We ran PBEsol on CrTiCN in R3m (remark: not the ground state) and found that its density of electronic states g(E) within roughly 0.2 eV on either side of the Fermi level is 0.757 states/eV per atom, its Fermi velocity averaged over the Fermi surface is 2.320 10⁵ m/s, its spin polarization P close to the Fermi level is 42.36 % and its highest spin moment of any atom is 1.355 Bohr magnetons.